1. fluorite-type CoSi₂ (space group Fm-3m), copper interstitial defect: r2SCAN (remark: with one Co atom pushed out of its site) volume that one added Cu atom takes up 7.4 Å³
2. Ni₈LaSrB₂ (space group P6/mmm), copper interstitial defect: r2SCAN volume that one added Cu atom takes up 17.0 Å³, change of the cell's net moment with one Cu atom added 0.00 μB